compound; space group; case; functional; remark; result
monoclinic hafnia; P2₁/c; beryllium incorporated on the hafnium sublattice, charge -1, spin 1/2, about C1 symmetry, nucleus: O with 3 Hf at 2.05 to 2.10 Å, 2.83 Å from the atom with the most spin; DFT-HSE06; this charge is never the stable one; "isotropic ¹⁷O hyperfine coupling a -3.98 MHz; axial ¹⁷O hyperfine coupling b (A∥ = a + 2b) -2.38 MHz; quadrupole coupling eQVzz/h of ¹⁷O 0.87 MHz; field-gradient asymmetry η 0.81; net spin on the atom (in its Voronoi cell) 0.011 electrons; net s spin on the atom (in its PAW sphere) 0.001 electrons"
sapphire (aluminum oxide); -; defect pair of hafnium incorporated on the aluminum sublattice and germanium incorporated on the aluminum sublattice, charge -1, spin 1/2, about C3 symmetry, nucleus: O with 3 Al at 1.81 to 1.91 Å and 1 Ge at 2.01 Å, 2.01 Å from the atom with the most spin, mean of 3 alike; r2SCAN on HSE06 geometries; in a test radical the isotropic part was over 25% off the all-electron value; "isotropic ¹⁷O hyperfine coupling a -48.2 MHz; axial ¹⁷O hyperfine coupling b (A∥ = a + 2b) -10.5 MHz"
monoclinic zirconium dioxide; -; defect pair of silicon incorporated on the zirconium sublattice and lanthanum incorporated on the zirconium sublattice, charge 0, spin 1/2, about C1 symmetry, nucleus: O with 3 Zr at 2.03 to 2.14 Å, 2.66 Å from the atom with the most spin; DD-PBE0 on HSE06 geometries; a lower, rearranged state exists; "isotropic ¹⁷O hyperfine coupling a -7.96 MHz; axial ¹⁷O hyperfine coupling b (A∥ = a + 2b) -6.72 MHz; quadrupole coupling eQVzz/h of ¹⁷O -0.48 MHz; net spin on the atom (in its Voronoi cell) 0.039 electrons"
ordered Hf₀.₅Zr₀.₅O₂; Pc; defect pair of yttrium incorporated on the hafnium sublattice and magnesium incorporated on the hafnium sublattice, polar orthorhombic phase, Hf and Zr in alternate (001) planes, charge 0, spin 1/2, about C1 symmetry, nucleus: O with 2 Hf at 2.09 to 2.13 Å, 1 O at 2.17 Å and 1 Zr at 2.21 Å, 2.17 Å from the atom with the most spin; PBEsol on HSE06 geometries; a lower, rearranged state exists; "isotropic ¹⁷O hyperfine coupling a -40.3 MHz; axial ¹⁷O hyperfine coupling b (A∥ = a + 2b) -57.2 MHz; quadrupole coupling eQVzz/h of ¹⁷O -4.94 MHz; net spin on the atom (in its Voronoi cell) 0.365 electrons"
B1 magnesium oxide; -; sulfur incorporated on the oxygen sublattice, charge +3, spin 1/2, about C1 symmetry, nucleus: O with 6 Mg at 2.12 to 2.28 Å, 2.51 Å from the atom with the most spin; DD-PBE0 on HSE06 geometries; this charge is never the stable one; "isotropic ¹⁷O hyperfine coupling a -51.7 MHz; axial ¹⁷O hyperfine coupling b (A∥ = a + 2b) -64.4 MHz; quadrupole coupling eQVzz/h of ¹⁷O -7.67 MHz; net spin on the atom (in its Voronoi cell) 0.399 electrons"
rutile germania; P4₂/mnm; technetium incorporated on the germanium sublattice, charge +2, spin 1/2, about D2h symmetry, nucleus: O with 3 Ge at 1.89 to 1.90 Å, 3.44 Å from the atom with the most spin, mean of 4 alike; DD-PBE0 on HSE06 geometries; -; "isotropic ¹⁷O hyperfine coupling a -5.34 MHz; axial ¹⁷O hyperfine coupling b (A∥ = a + 2b) -1.77 MHz; quadrupole coupling eQVzz/h of ¹⁷O 8.25 MHz; net spin on the atom (in its Voronoi cell) 0.009 electrons"
HfSiO4; I41/amd; B on Si's site next to F on O's site, charge -1, spin 1/2, about Cs symmetry, nucleus: O with 1 Si at 1.65 Å and 2 Hf at 2.08 to 2.25 Å, 2.85 Å from the atom with the most spin, mean of 2 alike; r2SCAN on HSE06 geometries; "this charge is never the stable one; in a test radical the isotropic part was over 25% off the all-electron value"; "isotropic ¹⁷O hyperfine coupling a -49.9 MHz; axial ¹⁷O hyperfine coupling b (A∥ = a + 2b) -6.64 MHz"